Computed values

Calculations on a Zn atom (bonded to 4 O; 3.20 Å from the defect) at an O vacancy (charge +2; the missing O was bonded to 1 In, 1 Ga and 1 Zn; nearest metals In at 2.2 Å, Zn at 2.7 Å, Ga at 2.8 Å, Zn at 3.0 Å and Zn at 3.2 Å) in low-density amorphous InGaZnO$_{4}$ (5.24 g/cm³) with HSE06 on r2SCAN geometries (remark: such values missed their lab check; a learned potential made the glass) yield a C_Q (e²qQ/h) of ⁶⁷Zn of 21.6 MHz.